{"formula": "RuCl4* → RuCl3* + Cl* on a RuSi(110) slab (CsCl type, Ru/Si-terminated) with a preadsorbed Si coverage of 14.4 nm⁻²", "case": "periodic surface cell of 0.97 square nanometres", "xc": "harmonic transition-state theory on RPBE//rev-vdW-DF2", "remark": "the surface itself rearranges; the layer rearranges into a higher form than its reference, and a lower one may exist; an adsorbed state may be short-lived; no saddle was found on the path; further bonds break past the saddle", "log10 of the site-normalized backward rate constant in s⁻¹ at unit coverages, 300 °C": -26.2}
{"formula": "amorphous SrTiO3", "case": "reaction Sr-O + NH3 → Sr-NH2 + H-O of one molecule with one Sr-O bond, lowest found in a search over such bonds", "xc": "rev-vdW-DF2 on r2SCAN+rVV10 geometries", "remark": "the same calculation in r2SCAN+rVV10 missed its lab check on reaction energies; a learned potential made the glass; the search is unsure in glasses with a metal; the attacked bond doesn't fully break", "energy change on reaction, starting from the free gas and the gas-free glass (negative when favoured) [eV]": 0.29}
{"formula": "surface reaction CH3OH* → CH2OH* + H* over Ru(0001) at a Me-amd coverage of 3.1 per nm²", "case": "1.59 nm² cell, Me-amd: N,N'-dimethylacetamidinate", "xc": "r2SCAN+rVV10//rev-vdW-DF2", "remark": "not checked against measurements", "ΔE_r (each adsorbed species calculated separately) [eV]": -0.50}
{"formula": "an extra Ag atom in amorphous Zr2Al2O7", "case": "charge +2, Fermi level at mid-gap, mean over cells' lowest sites", "xc": "r2SCAN+rVV10 on r2SCAN geometries", "remark": "not checked against measurements; a learned potential made the glass", "E_sol (ref. bulk Ag) [eV]": 3.15, "formation energy with μ_Ag set to the energy of an isolated Ag atom [eV]": -0.02}
{"formula": "Cl-covered Ge(001)-2×1", "case": "reaction P(SiH3)3(g) + Cl* → P(SiH3)2* + SiH3Cl(g) (exchange with a surface group; the two bonds swap partners) at a surface Sn atom next to Ge, 2.56 nm² simulation cell", "xc": "r2SCAN+rVV10", "remark": "not checked against measurements", "adsorption energy before reaction (negative if bound) [eV]": -0.55, "E_rxn (separated products vs. separated reactants) [eV]": -0.44, "reaction energy excluding product desorption (separated reactants to adsorbed products) [eV]": -0.53, "energy of desorption of the gaseous product [eV]": 0.09}
{"formula": "a Ge vacancy near the interface of SiO2 on relaxed Si0.25Ge0.75(001)", "case": "9.0 Å into the Si0.25Ge0.75 from interface 2, at a site bonded to 3 Ge + 1 Si", "xc": "hybrid DFT (HSE06)", "remark": "one site in one model; not converged with the cell's size; this method missed its lab check", "defect effective U parameter centered on charge state -3 [eV]": 0.33}
{"formula": "rhombohedral perovskite LaAlO3", "case": "missing O atom, net spin moment: 0 μB for charge +2, 1 μB for charge +1", "xc": "hybrid DFT (HSE06)", "remark": "such values missed their lab check", "free-to-bound emission linewidth at 0 K (electron capture in charge state +2) [eV]": 0.53, "photoluminescence linewidth at 0 K for recombination of a valence-band hole with the defect in charge state +1 [eV]": 0.52}
{"formula": "3C-GaP", "case": "substitutional Hf on the Ga site, charge 0, spin 1/2, about D2 symmetry, nucleus: Ga with 4 P at 2.35 to 2.36 Å, 3.9 Å from the atom with the most spin, mean of 4 alike, the higher in isotropic coupling's size of 2 such", "xc": "PBEsol on HSE06 geometries", "remark": "the isotropic part lacks core polarization", "isotropic hf interaction constant a of ⁶⁹Ga [MHz]": 110, "⁶⁹Ga anisotropic hyperfine parameter b (A∥ = a + 2b) [MHz]": 1.51}